At the r²SCAN level, the (001) surface of Ru4Ir4Ni in I4/mmm (5.6 Å film) shows an E_surf of 3.17 J/m².

At the PBEsol level, a RhCo8(1 0 0) slab in I4/mmm, no. 139 (14.9 Å film) shows a work function Φ of 4.55 eV.

At the r²SCAN level, Tl2CrFI3 in Immm, no. 71 shows a unit-cell parameter a of 4.039 Å, a b lattice parameter of 5.896 Å, a c lattice constant of 18.67 Å, a volumetric mass density of 6.428 g/cm^3, a mean NN distance of 2.836 Å and a mean nearest-neighbour distance of I of 2.943 Å.

At the r²SCAN level, Cd_Al in ordered Sc0.2In0.4Al0.4N in Imm2, no. 44 (1 in 10) shows a unit-cell parameter a of 3.356 Å, a b lattice parameter of 17.09 Å, a c lattice constant of 4.644 Å, a mean dopant-site bond length (CN = 4) of 2.235 Å and a volumetric strain based on volume per atom of 1.936 %.

At the HSE06 level, W_Ta (15-fold site) in Ta7Ir6 in R-3m, no. 166 (1 in 28) shows a substitutional energy of 1.12 eV.

According to r²SCAN+SOC, neutral v_F in TlPdF3 in Pm-3m, no. 221 (40-atom cell) has an electronic density of states near the Fermi level (within about 0.4 eV) of 0.293 states/eV per atom.

At the LDA level, a KPbBi(10-10) slab in P6_3mc, no. 186 (12.0 Å film) (remark: doubtful: it includes the strain energy of another functional's geometry) shows an E_surf of 0.59 J/m².

According to PET-OMat-S (machine-learned potential), an YRhSb(1 1 0) slab in F-43m, no. 216 (9.1 Å film) has an E_surf of 0.96 J/m².

At the r²SCAN+D3(BJ) level, a neutral S vacancy (site 3 of 4) in TiMo2NbS8 in Imm2 (24-atom cell) shows an electronic density of states near the Fermi level (within about 0.4 eV) of 0.287 states/eV per atom, a spin polarisation of the electronic states near the Fermi level of 18.54 %, a total spin magnetic moment of the cell of 2.164 Bohr magnetons and a highest spin magnetic moment among all atomic sites of 0.410 Bohr magnetons.

At the HISS+SOC level, an Y5TiN6(0 1 0) slab in C2/m, no. 12 (15.1 Å film) shows a calculated bandgap energy of 0.00 eV.

At the r²SCAN+rVV10 level, Ge6SnSe8 in R-3, no. 148 shows a heat of formation of -0.20 eV atom⁻¹.

According to r²SCAN, a ScZrRuGa(1 1 0) slab in P4mm, no. 99 (9.2 Å film) has a calculated bandgap energy of 0.00 eV.

At the PET-OMat-S (machine-learned potential) level, Se_Nb in ilmenite LN (1 in 8) shows a substitutional energy of 7.39 eV.

According to HSE06, ordered Ba0.5Ca0.5O in Pnma, no. 62 has a calculated bandgap energy of 4.27 eV.

According to HSE06, Nb3V8Ru in R3m, no. 160 has a heat of formation of -0.12 eV atom⁻¹.

At the PBEsol level, Li_Sn in kesterite CZTSe (1 in 5) shows a calculated E_gap (HOMO-LUMO) of 0.000 eV.

According to r²SCAN, Ti_Ca in Ba3CaPd in R-3m, no. 166 (1 in 7) has a substitutional energy of 2.07 eV.

According to r²SCAN, Pt_Ca in K2NiF4-type C2S (1 in 10) has a total spin magnetic moment of the cell of 1.999 Bohr magnetons and a highest spin magnetic moment among all atomic sites of 1.364 Bohr magnetons.

According to r²SCAN, Ta substituting for Sc in ScPdIn5 in P4/mmm (1 in 4) has an electronic density of states near the Fermi level (within about 0.4 eV) of 0.415 states/eV per atom.

According to HSE06, a Zr3Ru2NiGa3(10-10) slab in P-62m, no. 189 (6.1 Å film) has a calculated bandgap energy of 0.00 eV.

According to HSE12, YScAgCu in F-43m has a calculated bandgap energy of 0.00 eV.

According to SCAN, neutral v_Zn (site 1 of 2) in Mg3Zn3S5Se in Cm, no. 8 (36-atom cell) has a calculated widest band gap in the vicinity of the Fermi level of 1.552 eV and a calculated E_gap (HOMO-LUMO) of 1.552 eV.

At the SCAN+rVV10 level, Zn substituting for Al in HfTiAl4 in F-43m (1 in 32) shows an electronic density of states near the Fermi level (within about 0.4 eV) of 0.378 states/eV per atom.

According to MACE-MPA-0 (machine-learned potential), a Ti2IrO5(1 0 0) slab in C2/m, no. 12 (9.6 Å film) has an E_surf of 0.35 J/m².